DFT results

At the B3LYP-D4/C-PCM with no outer waters level, [RuF(OH)2(H2O)3](aq) (octahedral structure, 2S + 1 = 2) shows a maximum harmonic vibrational wavenumber of 3809 cm-1.
At the B3LYP-D4/C-PCM with no outer waters level, [Mn(C6H4N3)(H2O)5]+ in aqueous media (octahedral, sextet, ligand bound by 1 ring N; ligand, in any protonation state: benzotriazole) (remark: a structure keeps a stray imaginary mode) shows a maximum harmonic vibrational wavenumber of 3831 cm-1.
At the B3LYP-D4/C-PCM with no outer waters level, the monoanion [Ge(OH)3]⁻ in water solution (singlet trigonal-pyramidal species) shows a maximum harmonic vibrational wavenumber of 3801 cm-1.
At the B3LYP-D4/C-PCM with no outer waters level, aqueous-phase [Au(NH3)(H2O)3]3+ (singlet square-planar complex) shows a maximum harmonic vibrational wavenumber of 3702 cm-1.
According to B3LYP-D4/C-PCM with no outer waters, [La(HPO4)(H2O)8]+ in aqueous media (capped square antiprismatic, singlet, ligand bound by 1 phosphoryl O, protonated at phosphoryl O; ligand, in any protonation state: phosphate) has a maximum harmonic vibrational wavenumber of 3841 cm-1.
According to B3LYP-D4/C-PCM with no outer waters, aqueous [Hf(OH)3(H2O)4]⁺ (pentagonal bipyramidal, singlet) has a maximum harmonic vibrational wavenumber of 3850 cm-1.
According to B3LYP-D4/C-PCM with no outer waters, [Ti(C3H6NO3)(OH)3(H2O)](aq) (distorted octahedral, singlet, ligand bound by 1 amine N and 1 carboxyl O, protonated at alcohol O; ligand, in any protonation state: L-serinate) has a maximum harmonic vibrational wavenumber of 3816 cm-1.
According to B3LYP-D4/C-PCM with no outer waters, [MoOF3(OH)2]²⁻(aq) (octahedral structure, 2S + 1 = 2) has a maximum harmonic vibrational wavenumber of 3772 cm-1.
At the B3LYP-D4/C-PCM with no outer waters level, aqueous [Zn(SO4)(OH)(H2O)4]⁻ (octahedral, singlet, ligand bound by 1 sulfuryl O; ligand, in any protonation state: sulfate) shows a maximum harmonic vibrational wavenumber of 3836 cm-1.
At the B3LYP-D4/C-PCM with no outer waters level, [Al(HO2)3(H2O)3](aq) (octahedral, singlet, ligand bound by 3 O, protonated at O ×3; ligand, in any protonation state: peroxide) shows a maximum harmonic vibrational wavenumber of 3793 cm-1.
According to B3LYP-D4/C-PCM with no outer waters, the aqueous C6H6O7²⁻ ion (singlet, closed by a hydrogen bond from an acidic OH to another of its oxygens, protonated at alcohol O and carboxyl O; ligand, in any protonation state: citrate) has a maximum harmonic vibrational wavenumber of 3262 cm-1.
At the B3LYP-D4/C-PCM with no outer waters level, the monoanion [VOF3(OH)(H2O)]⁻ in water solution (distorted octahedral, S = 0) shows a maximum harmonic vibrational wavenumber of 3845 cm-1.